## Sr3Ni4As4 (Immm)
r²SCAN+rVV10 results
G-modulus: 43 GPa
modulus of elasticity in tension: 110 GPa

## HoThCo₄ (Pmmm)
r2SCAN meta-GGA results
G-modulus: 38 GPa
modulus of elasticity in tension: 103 GPa

## Y₂CuGe₃ (Fmmm)
r2SCAN meta-GGA results
G-modulus: 61 GPa
modulus of elasticity in tension: 150 GPa

## CaGa₂O₄ (P2₁/c)
r2SCAN meta-GGA results
G-modulus: 41 GPa
modulus of elasticity in tension: 105 GPa